{"formula": "amorphous-phase Ga2O3", "case": "Ga atom (bonded to 4 O; 3.77 Å from the defect) at an O vacancy holding one H (charge -1; as H on metal; the missing O was bonded to 3 Ga; nearest metals Ga at 1.4 Å, Ga at 1.7 Å, Ga at 2.1 Å, Ga at 3.1 Å and Ga at 3.5 Å)", "xc": "HSE06 on r2SCAN geometries", "remark": "such values missed their lab check; a learned potential made the glass; metals trap two of the electrons", "⁷¹Ga quadrupolar coupling constant C_Q [MHz]": -20.6}
{"formula": "amorphous indium-gallium oxide (1:5 In:Ga)", "case": "Ga atom (bonded to 4 O; 3.78 Å from the defect) at an O vacancy holding one H (charge -1; as H on metal; the missing O was bonded to 1 In and 2 Ga; nearest metals Ga at 1.6 Å, In at 1.7 Å, Ga at 2.2 Å, Ga at 3.3 Å and In at 3.4 Å)", "xc": "HSE06 on r2SCAN geometries", "remark": "such values missed their lab check; a learned potential made the glass; metals trap two of the electrons, and in HSE06 such forms are almost never as stable as charge +1; includes a lasting rearrangement of the glass", "⁷¹Ga quadrupolar coupling constant C_Q [MHz]": -20.6}
{"formula": "amorphous gallium-zinc oxide (5:1 Ga:Zn)", "case": "Ga atom (bonded to 4 O; 3.79 Å from the defect) at interstitial H (charge -1; as H on metal; nearest metals Ga at 1.5 Å, Ga at 2.4 Å, Ga at 2.6 Å, Ga at 3.0 Å and Ga at 3.1 Å)", "xc": "HSE06 on r2SCAN geometries", "remark": "such values missed their lab check; a learned potential made the glass; usually not the lowest form at this charge", "⁷¹Ga quadrupolar coupling constant C_Q [MHz]": 26.7}
{"formula": "amorphous In-Ga-Zn oxide (In:Ga:Zn = 1:4:1)", "case": "Ga atom (bonded to 4 O; 3.96 Å from the defect) at an O vacancy (charge 0; the missing O was bonded to 3 In and 1 Ga; nearest metals Ga at 1.6 Å, In at 1.8 Å, In at 2.6 Å, In at 2.7 Å and Ga at 3.2 Å)", "xc": "HSE06 on r2SCAN geometries", "remark": "such values missed their lab check; a learned potential made the glass", "⁷¹Ga quadrupolar coupling constant C_Q [MHz]": 27.5}
{"formula": "amorphous In-Ga oxide (In:Ga = 1:2)", "case": "Ga atom (neighbours O at 1.87, 1.92, 1.96 and 2.00 Å; H at 1.70 Å; nearest metal In at 3.05 Å; 1.7 Å from the defect) at an O vacancy with one H 2.7 Å away (charge -1; as H on metal; the missing O was bonded to 1 In and 2 Ga; the metals nearest to the vacant site are Ga at 0.8 Å, In at 2.3 Å, Ga at 2.8 Å, Ga at 3.2 Å and Ga at 3.5 Å)", "xc": "LAK on r2SCAN geometries", "remark": "such values missed their lab check; a learned potential made the glass; metals trap two of the electrons, and in HSE06 such forms are almost never as stable as charge +1", "⁷¹Ga quadrupolar coupling constant C_Q [MHz]": 28.8, "EFG tensor asymmetry": 0.03}
{"formula": "amorphous indium-gallium oxide (1:1 In:Ga)", "case": "Ga atom (bonded to 4 O at 1.83 to 1.88 Å) (the 2nd highest in coupling of 3 such), melt-quench model no. 8, without defects", "xc": "r2SCAN", "remark": "such values missed their lab check; a learned potential made the glass", "⁷¹Ga quadrupolar coupling constant C_Q [MHz]": 17.1, "EFG tensor asymmetry": 0.32}
{"formula": "amorphous In-Ga oxide (In:Ga = 2:1)", "case": "Ga atom (bonded to 4 O at 1.83 to 1.93 Å), defect-free, quenched sample 6", "xc": "HSE06 on r2SCAN geometries", "remark": "such values missed their lab check; a learned potential made the glass", "⁷¹Ga quadrupolar coupling constant C_Q [MHz]": 28.3}
{"formula": "amorphous Ga-Zn oxide (Ga:Zn = 1:1)", "case": "Ga atom (bonded to 4 O; 3.32 Å from the defect) at an O vacancy with one H 2.5 Å away (charge -1; as H on metal; the missing O was bonded to 1 Ga and 2 Zn; the metals nearest to the vacant site are Ga at 1.6 Å, Zn at 1.7 Å, Zn at 2.2 Å, Ga at 2.9 Å and Ga at 3.3 Å)", "xc": "r2SCAN", "remark": "such values missed their lab check; a learned potential made the glass; metals trap two of the electrons", "⁷¹Ga quadrupolar coupling constant C_Q [MHz]": -13.2, "EFG tensor asymmetry": 0.73}